crystal	system	theory	remark	result
monoclinic Ga$_2$O$_3$	silicon atom occupying a gallium lattice site (SiGa), charge +1, on the Ga site with 4 O at 1.84 to 1.87 Å, atom: Ga with 4 O at 1.83 to 1.89 Å, 3.0 Å from the defect	PBEsol ΔSCF on r2SCAN geometries	such values missed their lab check, which had only other elements	Ga 2p core-level shift relative to the same site in the perfect crystal 0.54 eV; Ga 2p XPS chemical shift vs. the mean of all gallium sites in the defect-free crystal 0.61 eV
non-crystalline InGaZnO$_4$	Ga atom (neighbours O at 1.83, 1.83, 1.84 and 1.89 Å; nearest metal Zn at 2.94 Å; 2.18 Å from the defect) at an O vacancy (charge +2; the missing O was bonded to 3 In and 1 Ga; nearest metals Ga at 2.2 Å, In at 2.2 Å, In at 2.3 Å, In at 2.6 Å and Ga at 3.4 Å)	HSE06 ΔSCF on r2SCAN geometries	not checked against measurements; a learned potential made the glass; without the cell's charged background, about 0.2 eV higher per unit of positive charge	XPS chemical shift ΔE$_b$ of the Ga 2p level relative to its mean in the defect-free film 0.91 eV
In-Ga-Zn oxide (amorphous, 1:3:2 metal atomic ratio)	Ga atom (with a share of the trapped electrons; neighbours O at 1.88, 1.90 and 1.98 Å; nearest metal Ga at 2.57 Å; 1.41 Å from the defect) at an O vacancy (charge 0; the missing O was bonded to 3 Ga; nearest metals Ga at 1.4 Å, Ga at 1.7 Å, Ga at 1.9 Å, Zn at 3.5 Å and Zn at 3.5 Å)	r2SCAN ΔSCF	not checked against measurements; a learned potential made the glass	XPS chemical shift ΔE$_b$ of the Ga 2p level relative to its mean in the defect-free film -0.10 eV
amorphous HfO2 on amorphous InGa3Zn2O8	Ga atom (bonded to 3 O at 1.82 to 1.84 Å and 1 N at 1.86 Å; bonded to the added N; 6.8 Å into the amorphous InGa3Zn2O8 from the interface) at an O vacancy with added N (charge -1; 6.2 Å into the amorphous InGa3Zn2O8 from the interface) in a stack	r2SCAN ΔSCF on HSE06 geometries	atoms' shifts narrowly missed their lab check; one small model of the interface; includes a wider rearrangement of the stack	Ga 2p BE shift vs. the same atom without the defect -0.84 eV
zinc-blende SiGe	gallium atom occupying a silicon lattice site complexed with an antimony atom occupying a silicon lattice site (GaSi–SbSi), an ordered alloy, charge 0, atom: Ga with 4 Ge at 2.41 to 2.42 Å, part of the defect	r2SCAN ΔSCF	such values missed their lab check, which had only other elements; one k-point can split like atoms by about 0.3 eV	Ga 2p core-level binding energy shift relative to substitutional Ga on the Si site in charge state -1 0.30 eV; initial-state contribution to the Ga 2p core-level shift relative to substitutional Ga on the Si site in charge state -1 0.30 eV; Ga 2p XPS shift due to final-state effects (referenced to gallium substituting for silicon in the -1 charge state) 0.00 eV
In-Ga-Zn oxide (amorphous, 3:1:1 metal atomic ratio)	Ga atom (neighbours O at 1.83, 1.86, 1.86, 1.93 and 2.15 Å; nearest metal Zn at 2.80 Å; 2.6 Å from the defect) at interstitial H (charge +1; as a hydroxyl; nearest metals Ga at 2.6 Å, In at 2.6 Å, In at 2.6 Å, In at 3.0 Å and Zn at 3.2 Å)	LAK ΔSCF on r2SCAN geometries	not checked against measurements; a learned potential made the glass; without the cell's charged background, about 0.2 eV higher per unit of positive charge	XPS chemical shift ΔE$_b$ of the Ga 2p level relative to its mean in the defect-free film 0.28 eV
amorphous oxide of In and Ga in the atomic ratio 1:1	Ga atom (with a share of the trapped electrons; neighbours O at 1.86, 1.90 and 1.99 Å; nearest metal In at 2.55 Å; 1.61 Å from the defect) at an O vacancy (charge 0; the missing O was bonded to 1 In and 2 Ga; nearest metals Ga at 1.6 Å, In at 2.2 Å, Ga at 3.1 Å, Ga at 3.7 Å and In at 3.8 Å)	r2SCAN ΔSCF	not checked against measurements; a learned potential made the glass	XPS chemical shift ΔE$_b$ of the Ga 2p level relative to its mean in the defect-free film -0.37 eV
amorphous In-Ga-Zn oxide (In:Ga:Zn = 5:1:3)	nearest metal to an H on metal at an O vacancy holding one H (charge +1)	LAK ΔSCF on r2SCAN geometries	not checked against measurements; a learned potential made the glass; without the cell's charged background, about 0.2 eV higher per unit of positive charge	Ga 2p ⟨ΔE$_b$⟩ over 4 Ga sites (zero at the mean Ga binding energy of the film without defects) 0.45 eV; lower end of the range of Ga 2p binding-energy shifts ΔE$_b$ at 4 Ga sites (zero at the Ga mean of the film without defects) 0.21 eV; Ga 2p binding energy minus its mean over Ga atoms in the defect-free film, highest of 4 sites where the atom in question is Ga 0.72 eV
commensurately strained Al$_{0.25}$Ga$_{0.75}$N on (0001) GaN	Ga atom (bonded to 4 N at 1.89 to 2.34 Å and 1 H at 1.94 Å; bonded to the added H; 3.4 Å into the Al0.25Ga0.75N from the interface at the Ga face (0001) of GaN) at interstitial H (charge +1; 5.4 Å into the Al0.25Ga0.75N from the interface at the Ga face (0001) of GaN) in a stack	PBEsol ΔSCF on HSE06 geometries	atoms' shifts narrowly missed their lab check; one small model of the interface; the alloy is an ordered stand-in	Ga 2p BE shift vs. the same atom without the defect 1.02 eV; initial-state Ga 2p binding energy shift relative to the same atom in the defect-free structure 1.17 eV; final-state contribution to the Ga 2p core-level shift relative to the same atom without the defect -0.15 eV
In-Ga-Zn oxide (amorphous, 4:1:1 metal atomic ratio)	Ga atom (neighbours O at 1.87, 1.90 and 2.00 Å; H at 1.58 Å; nearest metal In at 3.05 Å; 1.58 Å from the defect) at an O vacancy holding one H (charge +1; as H on metal; the missing O was bonded to 1 In and 2 Ga; nearest metals Ga at 1.8 Å, In at 2.3 Å, Ga at 2.7 Å, In at 3.6 Å and In at 3.6 Å)	HSE06 ΔSCF on r2SCAN geometries	not checked against measurements; a learned potential made the glass; without the cell's charged background, about 0.2 eV higher per unit of positive charge	XPS chemical shift ΔE$_b$ of the Ga 2p level relative to its mean in the defect-free film 0.00 eV
amorphous In-Ga-Zn oxide (In:Ga:Zn = 3:1:2)	Ga atom (neighbours O at 1.87, 1.92, 1.93, 1.95 and 2.00 Å; nearest metal In at 2.97 Å), defect-free, quenched sample 6	LAK ΔSCF on r2SCAN geometries	not checked against measurements; a learned potential made the glass	XPS chemical shift ΔE$_b$ of the Ga 2p level relative to its mean in the defect-free film -0.08 eV
SiO2 on the polar faces of GaN	Ga atom (bonded to 4 N at 1.94 to 1.97 Å; 3.4 Å from the defect's centre; 3.9 Å into the GaN from the interface at the N face (000-1) of GaN) at interstitial H (charge +1; 5.2 Å into the GaN from the interface at the N face (000-1) of GaN) in a stack	HSE06 ΔSCF	atoms' shifts narrowly missed their lab check; one small model of the interface	Ga 2p BE shift vs. the same atom without the defect 0.32 eV
amorphous oxide of Ga and Zn in the atomic ratio 2:1	Ga atom (neighbours O at 1.82, 1.86 and 1.86 Å; H at 1.68 Å; nearest metal Zn at 2.91 Å; 1.68 Å from the defect) at an O vacancy holding one H (charge -1; as H on metal; the missing O was bonded to 3 Ga; nearest metals Ga at 1.9 Å, Ga at 1.9 Å, Ga at 2.3 Å, Zn at 3.2 Å and Ga at 3.3 Å)	HSE06 ΔSCF on r2SCAN geometries	not checked against measurements; a learned potential made the glass; metals trap two of the electrons, and in HSE06 such forms are almost never as stable as charge +1; without the cell's charged background, about 0.2 eV higher per unit of positive charge	XPS chemical shift ΔE$_b$ of the Ga 2p level relative to its mean in the defect-free film -0.15 eV
In-Ga-Zn oxide (amorphous, 1:3:6 metal atomic ratio)	Ga atom (neighbours O at 1.80, 1.84 and 1.93 Å; H at 1.60 Å; nearest metal Zn at 2.95 Å; 1.6 Å from the defect) at interstitial H (charge -1; as H on metal; nearest metals Ga at 1.6 Å, Zn at 1.9 Å, Zn at 2.6 Å, Ga at 2.7 Å and Ga at 3.1 Å)	LAK ΔSCF on r2SCAN geometries	not checked against measurements; a learned potential made the glass; usually not the lowest form at this charge; without the cell's charged background, about 0.2 eV higher per unit of positive charge	XPS chemical shift ΔE$_b$ of the Ga 2p level relative to its mean in the defect-free film -0.26 eV
amorphous oxide of Ga and Zn in the atomic ratio 1:2	Ga atom (neighbours O at 1.84, 1.87 and 1.93 Å; H at 1.55 Å; nearest metal Zn at 3.15 Å; 1.55 Å from the defect) at an O vacancy holding one H (charge -1; as H on metal; the missing O was bonded to 2 Ga and 2 Zn; nearest metals Ga at 1.8 Å, Zn at 2.6 Å, Zn at 2.8 Å, Zn at 3.3 Å and Zn at 3.4 Å)	r2SCAN ΔSCF	not checked against measurements; a learned potential made the glass; metals trap two of the electrons, and in HSE06 such forms are almost never as stable as charge +1; includes a lasting rearrangement of the glass; without the cell's charged background, about 0.2 eV higher per unit of positive charge	XPS chemical shift ΔE$_b$ of the Ga 2p level relative to its mean in the defect-free film 0.07 eV
amorphous oxide of Ga and Zn in the atomic ratio 5:1	Ga atom (with a share of the trapped electrons; neighbours O at 1.86, 1.88 and 1.93 Å; nearest metal Ga at 2.45 Å; 1.53 Å from the defect) at an O vacancy (charge 0; the missing O was bonded to 3 Ga; nearest metals Ga at 1.5 Å, Ga at 1.9 Å, Ga at 2.5 Å, Ga at 3.1 Å and Ga at 3.5 Å)	LAK ΔSCF on r2SCAN geometries	not checked against measurements; a learned potential made the glass	XPS chemical shift ΔE$_b$ of the Ga 2p level relative to its mean in the defect-free film -0.65 eV
In-Ga-Zn oxide (amorphous, 3:2:1 metal atomic ratio)	Ga atom (with a share of the trapped electrons; neighbours O at 1.89, 1.91 and 1.94 Å; nearest metal Zn at 2.70 Å; 1.74 Å from the defect) at an O vacancy (charge 0; the missing O was bonded to 2 In, 1 Ga and 1 Zn; nearest metals Zn at 1.7 Å, Ga at 1.7 Å, In at 2.6 Å, In at 3.0 Å and In at 3.7 Å)	r2SCAN ΔSCF	not checked against measurements; a learned potential made the glass	XPS chemical shift ΔE$_b$ of the Ga 2p level relative to its mean in the defect-free film -0.72 eV
In-Ga-Zn oxide (amorphous, 2:2:1 metal atomic ratio)	Ga atom (neighbours O at 1.84, 1.85, 1.86 and 1.89 Å; nearest metal Ga at 2.97 Å; 2.32 Å from the defect) at interstitial H (charge +1; as a hydroxyl; nearest metals Ga at 2.3 Å, Zn at 2.6 Å, Ga at 2.9 Å, In at 3.1 Å and Ga at 3.2 Å)	HSE06 ΔSCF on r2SCAN geometries	not checked against measurements; a learned potential made the glass; includes a lasting rearrangement of the glass; without the cell's charged background, about 0.2 eV higher per unit of positive charge	XPS chemical shift ΔE$_b$ of the Ga 2p level relative to its mean in the defect-free film 0.46 eV
GaN	antimony atom occupying a nitrogen lattice site (SbN), charge 0, atom: Ga with 3 N at 1.94 Å and 1 Sb at 2.37 Å, 2.4 Å from the defect	PBEsol ΔSCF on r2SCAN geometries	such values missed their lab check, which had only other elements	Ga 2p binding energy shift with respect to the pristine bulk -0.14 eV
amorphous oxide of Ga and Zn in the atomic ratio 1:1	Ga atom (neighbours O at 1.88, 1.91, 1.93, 2.01 and 2.02 Å; nearest metal Ga at 3.13 Å), sample 2, generated by quenching, no defect introduced	r2SCAN ΔSCF	not checked against measurements; a learned potential made the glass	XPS chemical shift ΔE$_b$ of the Ga 2p level relative to its mean in the defect-free film -0.12 eV
amorphous oxide of In and Ga in the atomic ratio 1:2	nearest metal to an H on metal at interstitial H (charge -1)	HSE06 ΔSCF on r2SCAN geometries	not checked against measurements; a learned potential made the glass; without the cell's charged background, about 0.2 eV higher per unit of positive charge; some sites include a lasting rearrangement of the glass; most sites probably have a lower form	Ga 2p ⟨ΔE$_b$⟩ over 4 Ga sites (zero at the mean Ga binding energy of the film without defects) -0.41 eV; lower end of the range of Ga 2p binding-energy shifts ΔE$_b$ at 4 Ga sites (zero at the Ga mean of the film without defects) -0.61 eV; Ga 2p binding energy minus its mean over Ga atoms in the defect-free film, highest of 4 sites where the atom in question is Ga -0.03 eV; In 3d ⟨ΔE$_b$⟩ over 4 In sites (zero at the mean In binding energy of the film without defects) -0.22 eV; lower end of the range of In 3d binding-energy shifts ΔE$_b$ at 4 In sites (zero at the In mean of the film without defects) -0.74 eV; In 3d binding energy minus its mean over In atoms in the defect-free film, highest of 4 sites where the atom in question is In 0.29 eV
amorphous In-Ga-Zn oxide (In:Ga:Zn = 1:2:1)	Ga atom (with a share of the trapped electrons; neighbours O at 1.87, 1.88 and 1.93 Å; nearest metal In at 2.56 Å; 4.06 Å from the defect) at interstitial H (charge -1; as a hydroxyl; nearest metals Zn at 2.3 Å, Ga at 2.4 Å, Zn at 2.9 Å, In at 2.9 Å and Ga at 3.0 Å)	HSE06 ΔSCF on r2SCAN geometries	not checked against measurements; a learned potential made the glass; metals trap two of the electrons, and in HSE06 such forms are almost never as stable as charge +1; includes a lasting rearrangement of the glass; without the cell's charged background, about 0.2 eV higher per unit of positive charge	XPS chemical shift ΔE$_b$ of the Ga 2p level relative to its mean in the defect-free film -0.52 eV
Si	gallium substitutional complexed with a germanium substitutional (GaSi–GeSi), charge -1, atom: Ga with 3 Si at 2.38 Å and 1 Ge at 2.42 Å, part of the defect	r2SCAN ΔSCF	such values missed their lab check, which had only other elements; one k-point can split like atoms by about 0.3 eV	Ga 2p core-level binding energy shift relative to substitutional Ga on the Si site in charge state -1 0.03 eV; initial-state contribution to the Ga 2p core-level shift relative to substitutional Ga on the Si site in charge state -1 0.02 eV; Ga 2p XPS shift due to final-state effects (referenced to gallium substituting for silicon in the -1 charge state) 0.01 eV
In-Ga-Zn oxide (amorphous, 2:1:2 metal atomic ratio)	Ga atom (neighbours O at 1.83, 1.84, 1.85 and 1.97 Å; nearest metal In at 2.90 Å), sample 3, generated by quenching, no defect introduced	LAK ΔSCF on r2SCAN geometries	not checked against measurements; a learned potential made the glass	XPS chemical shift ΔE$_b$ of the Ga 2p level relative to its mean in the defect-free film -0.18 eV
In-Ga-Zn oxide (amorphous, 1:1:4 metal atomic ratio)	Ga atom (neighbours O at 1.80, 1.85, 1.85 and 1.85 Å; nearest metal Zn at 2.90 Å), sample 1, generated by quenching, no defect introduced	LAK ΔSCF on r2SCAN geometries	not checked against measurements; a learned potential made the glass	XPS chemical shift ΔE$_b$ of the Ga 2p level relative to its mean in the defect-free film -0.10 eV
amorphous Al2O3 on β-Ga2O3(-201)	Ga atom (bonded to 6 O at 1.91 to 2.18 Å; 2.2 Å into the β-Ga2O3 from the interface) in a stack	HSE06 ΔSCF	atoms' shifts narrowly missed their lab check; one small model of the interface; the glass has partly ordered	Ga 2p core-level shift relative to the mean binding energy inside the β-Ga$_2$O$_3$ -0.03 eV
a-SiO$_2$/β-Ga$_2$O$_3$(010)	Ga atom (bonded to 4 O at 1.83 to 1.85 Å; 5.4 Å into the β-Ga2O3 from the interface) in a stack	PBEsol ΔSCF on HSE06 geometries	atoms' shifts narrowly missed their lab check; one small model of the interface	Ga 2p core-level shift relative to the mean binding energy inside the β-Ga$_2$O$_3$ 0.04 eV; initial-state part of the Ga 2p shift (relative to the mean line inside the β-Ga2O3) 0.04 eV; final-state (screening) part of the Ga 2p shift (relative to the mean line inside the β-Ga2O3) 0.00 eV